Computed values

r2SCAN-D4 run on CFI-type SiO2 at 330 K and 3 bar, SF6 alone finished: heat of adsorption = 36.1 kJ/mol